Relaxed structures from a DFT study of the In vacancy at the P core of the 30° Shockley partial in InP (F-43m)

They can include metastable forms and reference structures, such as a clean host or a free molecule. Learned potentials proposed many of the starting structures, and made any amorphous part.

The defect in the dipole's cell (In287P288, net moment 1 μB), relaxed in r2SCAN:
575
Lattice="22.3452 -20.4671 0.9988 21.172 20.4671 -0.9253 0 0 16.707" pbc="T T T"
P 13.018 9.765 -0.408
In 27.58 7.3 -0.255
P 27.605 9.873 -0.253
In 15.444 10.612 -0.278
In 30.005 10.835 -0.338
P 15.481 13.178 -0.254
P 17.881 6.334 -0.231
P 25.177 6.412 -0.193
In 20.299 7.204 -0.194
P 20.304 9.769 -0.21
In 22.72 10.637 -0.206
P 22.757 13.199 -0.17
In 17.907 14.03 -0.175
In 25.171 14.071 -0.212
P 25.295 16.626 -0.161
In 25.221 3.849 -0.135
P 17.978 16.591 -0.082
In 20.406 17.46 -0.059
In 22.932 0.419 0.025
P 13.22 -0.718 0.059
In 27.996 -2.988 0.238
In 13.06 -3.371 0.285
P 30.536 -7.245 0.394
P 32.972 -3.753 0.374
In 32.954 -6.344 0.486
In 11.385 -5.909 0.523
P 8.966 -7.047 0.633
In 6.556 -2.924 0.688
In 35.416 -2.968 0.838
P 6.528 -0.393 0.877
In 4.15 0.444 0.947
P 42.938 -0.448 1.113
In 40.556 0.426 1.172
P 4.43 2.986 1.238
P 35.647 -0.418 1.268
In 6.906 3.747 1.301
P 6.943 6.327 1.421
In 35.959 3.921 1.514
P 35.975 6.463 1.563
In 9.373 7.167 1.609
P 9.832 -0.735 1.747
P 11.876 2.845 1.721
P 33.543 3.161 1.718
In 31.145 7.336 1.697
P 31.141 9.884 1.729
In 11.804 10.644 1.661
In 14.273 3.767 1.837
P 14.244 6.338 1.758
P 28.767 6.418 1.828
In 16.664 7.199 1.845
P 16.667 9.766 1.818
In 26.332 10.645 1.833
P 19.163 2.958 1.946
In 28.808 3.859 1.883
P 21.526 6.369 1.9
In 23.936 7.228 1.89
P 23.925 9.785 1.88
In 19.088 10.622 1.875
P 19.121 13.185 1.911
P 26.347 13.197 1.87
In 21.542 14.046 1.923
In 24.058 17.475 1.949
P 31.302 -0.452 2.05
P 26.423 2.979 1.957
In 21.576 3.811 1.963
P 21.627 16.605 2.005
P 16.857 -0.448 2.125
P 24.172 -0.444 2.107
In 12.08 0.293 2.127
In 19.27 0.405 2.099
In 26.566 0.423 2.074
In 33.539 0.682 2.154
P 19.531 -17.484 2.299
In 21.944 -16.62 2.255
P 22.011 -14.062 2.342
In 24.43 -13.211 2.349
In 21.998 -6.393 2.341
P 21.919 -3.839 2.259
In 17.008 -2.995 2.267
In 24.333 -2.997 2.27
In 17.214 -13.18 2.4
P 24.453 -10.652 2.378
P 17.21 -10.631 2.432
In 19.619 -9.79 2.382
In 26.879 -9.821 2.421
P 26.867 -7.257 2.388
P 19.588 -7.237 2.36
P 14.608 -3.848 2.352
P 29.239 -3.842 2.361
In 31.664 -2.983 2.414
In 12.371 -9.728 2.548
In 14.759 -6.386 2.492
In 29.289 -6.409 2.462
P 31.738 -10.715 2.56
P 12.342 -7.177 2.575
P 34.173 -7.239 2.6
In 7.589 -6.439 2.706
In 36.609 -6.422 2.822
P 7.518 -3.9 2.826
P 36.665 -3.855 2.911
In 39.115 -3.023 3.011
In 9.78 -2.831 2.997
In 7.889 0.366 2.975
P 3.016 -0.433 3.064
In 0.617 0.426 3.144
P 39.355 -0.468 3.239
In 36.992 0.41 3.329
P 8.136 2.902 3.42
P 37.11 2.98 3.569
In 10.593 3.691 3.742
P 10.594 6.283 3.725
In 34.771 7.312 3.66
In 32.339 4.023 3.804
P 32.342 6.544 3.791
In 13.008 7.186 3.827
P 13.019 9.767 3.77
In 29.93 10.664 3.843
P 17.891 6.363 3.949
In 27.55 7.247 3.922
P 27.528 9.799 3.921
In 15.443 10.62 3.896
P 15.473 13.19 3.922
P 15.522 2.953 3.966
P 30.012 2.993 3.968
In 17.942 3.804 4.024
In 25.202 3.823 4.038
P 25.149 6.379 3.979
In 20.309 7.214 3.985
P 20.298 9.773 3.967
In 22.712 10.629 3.972
P 22.733 13.187 4.009
In 17.903 14.032 4
In 25.146 14.044 3.974
In 30.09 0.426 4.13
P 22.804 2.963 4.058
P 17.969 16.594 4.098
P 25.156 16.603 4.069
In 20.401 17.46 4.102
P 27.727 -0.457 4.199
P 20.546 -0.443 4.174
In 15.643 0.404 4.217
In 22.944 0.41 4.175
P 23.144 -17.482 4.335
In 25.572 -16.625 4.332
P 18.276 -3.841 4.35
In 20.682 -2.994 4.331
P 13.22 -0.451 4.338
In 18.341 -16.618 4.398
P 25.64 -14.066 4.434
In 20.807 -13.207 4.435
P 23.214 -7.244 4.437
P 25.562 -3.852 4.378
In 27.981 -3.005 4.423
P 18.395 -14.06 4.478
In 28.075 -13.244 4.494
P 28.102 -10.673 4.518
P 20.821 -10.649 4.468
In 16.007 -9.798 4.533
In 23.236 -9.802 4.462
P 15.994 -7.254 4.538
In 18.386 -6.39 4.452
In 25.634 -6.411 4.464
In 13.511 -2.986 4.481
P 13.591 -10.612 4.61
In 30.529 -9.823 4.628
P 30.538 -7.243 4.57
P 32.986 -3.76 4.557
In 11.141 -6.416 4.697
In 32.96 -6.352 4.664
P 8.742 -7.258 4.813
P 11.122 -3.838 4.836
In 6.376 -2.999 4.953
In 35.446 -3.003 5.003
P 6.663 -0.448 5.085
In 4.251 0.432 5.154
P 42.895 -0.446 5.276
In 33.538 0.677 5.306
P 35.774 -0.466 5.415
In 40.506 0.426 5.36
P 4.44 2.984 5.422
In 6.889 3.805 5.485
P 6.939 6.369 5.596
In 35.962 3.922 5.668
P 35.969 6.466 5.737
In 9.376 7.183 5.784
In 11.808 10.651 5.839
P 11.842 2.872 5.926
P 33.554 3.141 5.85
P 14.236 6.346 5.944
In 31.135 7.308 5.91
P 31.136 9.844 5.923
In 14.272 3.777 6.029
In 28.791 3.846 6.046
P 28.754 6.4 6.006
In 16.661 7.204 6.024
P 16.659 9.768 5.995
In 26.316 10.622 6.021
P 19.191 2.968 6.123
P 26.406 2.967 6.132
In 21.598 3.815 6.144
P 21.53 6.37 6.079
In 23.938 7.219 6.07
P 23.909 9.774 6.061
In 19.081 10.617 6.053
P 19.107 13.178 6.088
P 26.306 13.174 6.064
In 21.523 14.036 6.104
P 31.421 -0.408 6.196
P 21.563 16.595 6.194
In 23.964 17.48 6.169
P 24.139 -0.453 6.286
P 16.972 -0.448 6.258
In 19.359 0.416 6.256
In 26.524 0.413 6.273
In 21.937 -16.621 6.429
P 21.906 -3.842 6.436
In 24.322 -3.004 6.448
P 19.521 -17.484 6.477
P 22.008 -14.063 6.516
In 24.428 -13.209 6.521
P 19.59 -7.239 6.544
In 21.998 -6.396 6.522
P 29.252 -3.828 6.538
In 17.105 -2.998 6.456
In 12.1 0.377 6.523
In 17.212 -13.186 6.579
P 17.208 -10.638 6.617
P 24.454 -10.65 6.552
In 19.617 -9.793 6.56
In 26.881 -9.818 6.599
P 26.872 -7.251 6.564
In 14.774 -6.418 6.618
In 29.295 -6.399 6.64
P 14.719 -3.87 6.551
In 31.678 -2.949 6.586
P 31.74 -10.703 6.737
In 12.387 -9.824 6.723
P 12.377 -7.284 6.744
P 34.174 -7.235 6.781
In 7.534 -6.452 6.918
In 36.608 -6.41 7.008
P 7.525 -3.909 7.012
In 9.925 -3.111 7.015
P 36.652 -3.842 7.112
In 39.1 -3.002 7.192
P 2.981 -0.428 7.209
In 0.593 0.434 7.286
In 7.66 0.435 7.289
P 39.266 -0.44 7.426
In 36.88 0.469 7.574
P 8.091 2.955 7.603
P 9.93 -0.623 7.75
P 37.084 3.02 7.756
In 10.569 3.722 7.95
P 10.583 6.306 7.908
In 34.765 7.287 7.855
In 32.343 3.912 7.974
P 32.354 6.46 7.966
In 13.004 7.199 8.011
P 13.017 9.776 7.95
In 29.916 10.647 8.023
P 15.561 2.965 8.138
P 29.985 3.001 8.137
P 17.901 6.38 8.125
In 27.548 7.225 8.108
P 20.294 9.777 8.147
P 27.521 9.778 8.102
In 15.444 10.622 8.077
P 15.477 13.188 8.1
In 30.149 0.457 8.249
P 22.813 2.962 8.245
In 17.971 3.826 8.196
In 25.213 3.819 8.225
P 25.146 6.373 8.162
In 20.318 7.221 8.163
In 22.707 10.626 8.154
P 22.71 13.182 8.194
In 17.904 14.034 8.181
In 25.114 14.04 8.161
P 25.123 16.592 8.243
P 17.962 16.595 8.273
In 20.386 17.463 8.303
P 20.553 -0.441 8.373
P 27.766 -0.444 8.35
In 15.86 0.428 8.361
In 22.948 0.408 8.371
P 23.135 -17.478 8.509
In 25.562 -16.619 8.51
In 20.697 -2.993 8.525
P 13.523 -0.493 8.451
In 18.329 -16.618 8.578
P 25.636 -14.061 8.607
In 20.805 -13.208 8.611
P 20.823 -10.65 8.643
In 23.238 -9.802 8.638
P 23.22 -7.244 8.614
In 18.374 -6.396 8.632
In 25.639 -6.408 8.642
P 18.292 -3.843 8.566
P 25.564 -3.848 8.553
In 27.983 -2.992 8.596
P 18.393 -14.061 8.656
In 28.071 -13.238 8.682
P 28.101 -10.669 8.699
In 15.995 -9.8 8.714
P 15.969 -7.248 8.71
P 30.536 -7.243 8.749
P 32.979 -3.755 8.733
In 13.55 -3.04 8.657
P 13.582 -10.629 8.822
In 30.529 -9.822 8.808
In 32.957 -6.343 8.842
In 11.182 -6.558 8.873
P 11.23 -4.047 8.939
P 8.746 -7.282 8.985
In 6.335 -2.993 9.094
In 35.422 -2.936 9.197
P 6.4 -0.443 9.298
P 42.904 -0.443 9.437
In 4.063 0.461 9.364
In 40.518 0.425 9.502
P 35.604 -0.395 9.614
P 4.405 2.998 9.61
In 6.868 3.805 9.69
P 6.929 6.368 9.789
In 35.922 3.905 9.879
P 35.967 6.453 9.931
P 9.973 -0.607 10
In 9.369 7.182 9.976
In 11.804 10.652 10.022
P 11.902 2.911 10.075
P 33.518 3.134 10.052
P 14.255 6.372 10.117
In 31.148 7.293 10.067
P 31.142 9.835 10.092
In 14.311 3.811 10.197
P 28.764 6.391 10.19
In 16.677 7.221 10.204
P 16.668 9.782 10.177
P 23.918 9.782 10.239
In 19.089 10.629 10.237
In 26.324 10.636 10.197
P 26.325 13.19 10.231
P 19.193 2.97 10.305
P 26.423 2.967 10.319
In 21.6 3.82 10.324
In 28.817 3.833 10.259
P 21.534 6.375 10.259
In 23.943 7.226 10.252
P 19.111 13.189 10.274
In 21.529 14.043 10.298
P 31.262 -0.457 10.352
In 26.564 0.412 10.439
P 21.577 16.6 10.386
In 23.991 17.474 10.37
P 16.995 -0.446 10.485
P 24.167 -0.447 10.471
In 12.269 0.394 10.466
In 19.378 0.419 10.467
In 21.928 -16.619 10.605
P 21.917 -3.84 10.626
In 24.331 -3 10.63
P 19.516 -17.486 10.65
P 22.005 -14.062 10.692
In 24.425 -13.211 10.699
P 24.45 -10.652 10.73
In 19.618 -9.796 10.736
P 26.862 -7.26 10.745
P 19.593 -7.242 10.717
In 22.001 -6.396 10.697
P 29.229 -3.849 10.715
In 17.087 -2.997 10.662
In 33.503 0.665 10.684
In 17.206 -13.193 10.758
P 17.209 -10.643 10.79
In 26.877 -9.824 10.782
In 14.769 -6.413 10.808
In 29.283 -6.411 10.818
P 14.687 -3.864 10.783
In 31.647 -2.964 10.755
P 31.736 -10.704 10.919
In 12.386 -9.808 10.944
In 9.935 -3.033 10.88
P 12.369 -7.261 10.994
P 34.172 -7.233 10.958
In 7.551 -6.415 11.078
P 7.549 -3.87 11.125
In 36.606 -6.412 11.179
P 36.66 -3.848 11.269
In 7.83 0.376 11.293
In 39.108 -3.016 11.372
P 2.897 -0.434 11.431
In 0.526 0.438 11.494
P 39.351 -0.464 11.588
In 36.969 0.379 11.69
P 8.145 2.902 11.755
P 37.092 2.962 11.924
In 34.771 7.307 12.038
In 10.604 3.688 12.121
P 10.593 6.282 12.083
P 13.017 9.767 12.129
In 32.375 4.005 12.172
P 32.346 6.533 12.166
In 13.006 7.187 12.192
In 29.937 10.665 12.192
P 15.544 2.958 12.316
P 30.036 2.975 12.331
P 17.903 6.374 12.304
P 25.158 6.383 12.34
In 20.32 7.225 12.343
In 27.559 7.25 12.281
P 20.311 9.784 12.326
P 27.537 9.805 12.278
In 15.441 10.621 12.257
In 22.727 10.643 12.336
P 15.469 13.189 12.28
In 25.172 14.068 12.344
P 22.814 2.967 12.425
In 17.958 3.815 12.376
In 25.213 3.825 12.402
P 22.757 13.201 12.374
In 17.896 14.033 12.365
P 25.234 16.621 12.423
In 15.747 0.41 12.534
In 30.116 0.395 12.481
P 17.955 16.594 12.465
In 20.381 17.461 12.486
P 13.364 -0.457 12.605
P 27.733 -0.455 12.563
P 20.569 -0.44 12.573
In 22.966 0.413 12.556
P 23.118 -17.475 12.69
In 25.546 -16.609 12.699
P 25.561 -3.853 12.737
In 20.694 -2.992 12.709
In 18.315 -16.626 12.751
P 18.391 -14.065 12.834
P 25.629 -14.053 12.791
In 20.802 -13.209 12.789
P 20.819 -10.651 12.823
In 23.235 -9.804 12.817
P 23.213 -7.246 12.795
In 18.388 -6.396 12.809
In 25.633 -6.412 12.822
P 18.289 -3.845 12.756
In 27.978 -3.002 12.778
In 28.069 -13.244 12.878
P 28.101 -10.673 12.882
In 16.009 -9.801 12.89
P 15.994 -7.257 12.874
P 30.539 -7.239 12.925
P 32.988 -3.741 12.902
In 13.453 -2.995 12.864
P 13.596 -10.615 13.02
In 30.527 -9.819 12.989
In 32.957 -6.332 13.016
P 8.76 -7.255 13.143
In 11.147 -6.389 13.084
P 10.964 -3.788 13.1
In 6.459 -2.916 13.237
In 35.455 -2.982 13.368
P 6.528 -0.378 13.389
In 4.15 0.454 13.487
In 33.584 0.658 13.496
P 42.866 -0.444 13.65
In 40.483 0.425 13.721
P 35.826 -0.475 13.824
P 4.425 2.995 13.774
In 6.906 3.739 13.857
In 35.953 3.913 14.028
P 6.943 6.322 13.96
P 9.757 -0.858 14.124
P 35.981 6.458 14.102
In 9.371 7.168 14.143
P 33.568 3.109 14.224
In 11.801 10.649 14.195
P 11.842 2.794 14.264
P 14.233 6.312 14.295
In 31.146 7.335 14.273
P 16.661 9.756 14.35
P 31.144 9.882 14.284
In 14.25 3.731 14.381
In 28.816 3.852 14.396
P 21.546 6.384 14.435
P 28.77 6.413 14.365
In 16.652 7.188 14.379
In 23.957 7.252 14.427
P 23.961 9.816 14.417
In 19.082 10.615 14.41
In 26.374 10.698 14.38
P 19.117 13.177 14.444
P 26.434 13.27 14.412
P 19.182 2.964 14.482
P 26.426 2.977 14.495
In 21.593 3.823 14.502
In 21.535 14.042 14.462
P 21.604 16.599 14.549
In 24.022 17.477 14.516
P 16.929 -0.457 14.645
P 31.472 -0.385 14.558
In 19.325 0.41 14.638
In 26.55 0.421 14.643
P 24.16 -0.444 14.666
In 12.015 0.22 14.68
P 19.508 -17.484 14.828
In 21.922 -16.617 14.787
P 21.918 -3.839 14.806
In 17.028 -3.005 14.827
In 24.331 -2.998 14.81
P 22.004 -14.059 14.872
In 17.215 -13.18 14.935
In 24.422 -13.205 14.881
P 24.453 -10.646 14.908
In 19.619 -9.79 14.917
P 26.873 -7.25 14.92
P 19.587 -7.237 14.906
In 14.763 -6.404 14.939
In 21.996 -6.394 14.88
P 14.621 -3.863 14.949
P 29.258 -3.826 14.887
In 31.677 -2.918 14.925
P 17.211 -10.631 14.978
In 26.88 -9.816 14.959
In 29.296 -6.394 14.992
P 10.027 -2.884 14.956
P 31.736 -10.714 15.092
In 12.375 -9.738 15.108
P 34.169 -7.235 15.132
P 12.353 -7.188 15.16
P 7.881 -3.722 15.213
In 7.692 -6.325 15.269
In 36.604 -6.42 15.367
P 36.654 -3.856 15.471
In 7.916 0.28 15.539
In 39.096 -3.003 15.558
P 2.956 -0.43 15.565
In 0.579 0.437 15.652
P 39.303 -0.447 15.815
In 36.925 0.465 15.927
P 8.159 2.848 15.942
P 37.1 3.016 16.11
In 34.769 7.313 16.198
In 10.596 3.689 16.287
In 32.365 3.921 16.308
P 10.593 6.28 16.254
P 32.364 6.473 16.329
In 13.005 7.184 16.358
P 15.489 2.858 16.491
P 30.007 3.011 16.499
In 17.903 3.762 16.547
In 30.197 0.466 16.595
P 22.819 2.977 16.598
P 20.529 -0.436 16.746
P 27.809 -0.436 16.72
In 15.593 0.272 16.696
P 23.134 -17.475 16.86
In 18.338 -16.614 16.935
In 25.563 -16.614 16.863
P 18.269 -3.838 16.912
P 25.578 -3.843 16.909
In 20.677 -2.99 16.876
P 18.399 -14.057 17.012
P 25.636 -14.058 16.964
In 28.078 -13.255 17.035
In 20.81 -13.204 16.969
P 20.826 -10.647 17
In 23.24 -9.8 16.995
P 23.223 -7.242 16.97
In 18.352 -6.392 16.987
In 25.642 -6.403 16.995
P 28.103 -10.681 17.052
In 15.996 -9.767 17.067
P 15.944 -7.22 17.066
P 13.586 -10.603 17.171
In 30.527 -9.826 17.161
